CH3C(N)NC(CH2)CH2 adsorbed on the Cu(111) surface was studied in rev-vdW-DF2, where its shortest C-Cu distance (adsorbate C, surface Cu) equals 2.08 Å, its shortest N-Cu distance (adsorbate N, surface Cu) equals 1.92 Å, its longest intra-adsorbate C-C bond length equals 1.50 Å and its largest C-N bond length inside the adsorbate equals 1.37 Å.